According to r²SCAN on HSE06 geometries, a Se atom occupying an O lattice site in baddeleyite-type HfO2 (charge +1, spin 1/2, on the O site with 3 Hf at a mean 2.08 Å, about C1 symmetry, nucleus: O with 3 Hf at 2.08 to 2.16 Å, 3.02 Å from the atom with the most spin) (remark: this charge is never the stable one; in a test radical the isotropic part was over 25% off the all-electron value) has an isotropic ¹⁷O hyperfine coupling a of -8.86 MHz and an axial ¹⁷O hyperfine coupling b (A∥ = a + 2b) of -4.16 MHz.